DFT results

Zr3TiSe8 in #25 was studied in SCAN, where its calculated electronic band gap equals 0.46 eV.